Computed values

Within GGA-PBE, CuHg<sub>3</sub>Te<sub>4</sub> (P-43m, cubic) is found to have a volume per atom of 33.4 Å³/atom. Within r²SCAN, Li<sub>2</sub>SeO<sub>4</sub>·H<sub>2</sub>O (P2<sub>1</sub>, monoclinic) is found to have a computed electronic band gap of 5.10 eV.